First-principles data

Crystal, Case, Functional, Remark, Result
protonolysis reaction Ir(CH2CHCH2)(CO)3(g) + HCOOH(g) → Ir(HCOO)(CO)3(g) + CH3CHCH2(g), -, ωB97M-V//ωB97X-D3(BJ), this method missed its lab check on transition metals' reaction enthalpies, "ΔH of reaction at 298 K -14.7 kJ/mol; ΔrG(100 °C, 1 bar) -21.4 kJ/mol; ΔrG(200 °C, 1 bar) -23.3 kJ/mol; ΔrG(300 °C, 1 bar) -25.1 kJ/mol; ΔrG(400 °C, 1 bar) -26.8 kJ/mol"
a-HfO2 slab with 6.7 surface OH per nm², "reaction O-H* + HfCp(NMe2)3 → O-Hf(C5H5)(NMe2)2* + HNMe2 (HfCp(NMe2)3 = (cyclopentadienyl)tris(dimethylamido)hafnium) at a full inhibitor layer of 3-hexyne (bound by hexyne + H* → C6H11*; 2.5 per nm²), less one molecule per cell,, 1.19 nm² cell", r2SCAN+rVV10, not checked against measurements; includes a rearrangement of the surface; one patch of a glass that a learned potential made, overall energy change of reaction from isolated reactants to isolated products -1.43 eV
bare TiN(100), "reaction [C5H7O2]* + WF6 → F* + [C5H7O2]WF5* at a full inhibitor layer of acetylacetone (enol) (bound by Hacac → C5H7O2* + ½ H2; 3.4 per nm²), less one molecule per cell,, 1.78 nm² cell, gas at 10 Pa", transition-state theory on rev-vdW-DF2//r2SCAN+rVV10, "not checked against measurements; from a constrained structure, not a true saddle; its electronic state is in doubt; the adsorbed precursor is ionized, so this holds only at about one per cell; with estimated vibrations", "common logarithm of the forward reaction rate coefficient (per second, from the adsorbed state) at 400 °C 5.1"
wurtzite Al0.83Sc0.17N with 2.08% In on the cation sublattice, "stress-free, one quasi-random Al39Sc8InN48 cell, single domain", LDA, not checked against measurements, "stress-form piezoelectric constant (e33) 2.06 C/m2; stress-form piezoelectric constant (e31) -0.73 C/m2; stress-form piezoelectric constant (e15) -0.34 C/m2; piezoelectric stress constant e31,f of a clamped thin film -1.71 C/m2"
NH2 adsorbate on the silicon-terminated (112) face of tetragonal-phase MoSi2, -, rev-vdW-DF2, -, adsorbate net charge from Bader charge analysis -0.74 e; ΔΦ (after minus before adsorption) at one adsorbate per 1.24 nm² -0.31 eV; harmonic ν_max of the adsorbate 3559 1/cm
gaseous InMe2(NHMe), name: dimethyl(methylamido)indium, CCSD(T)//ωB97X-D3(BJ), not checked against measurements, vertical ionization energy 8.07 eV; ionization energy (adiabatic) 7.47 eV; EA_adiab 0.24 eV; first VDE of the corresponding monoanion 0.96 eV
BBrI2 → BI2 + Br (gas phase), -, ωB97M-V//ωB97X-D3(BJ), not checked against measurements, "bond strength (BDE, 0 K) 4.19 eV"
aqueous cleavage of the Si-O bond of Si(OSi(OH)3)(OH)2-OSi(OH)3 (a cluster model of SiO2) by water, "3 further explicit waters, in pure water, associative path", B3LYP-D4/C-PCM, this method missed its lab check, ΔG(lower → upper point) at T = 25 °C using the barrier-determining pair from ωB97M-V 95.4 kJ/mol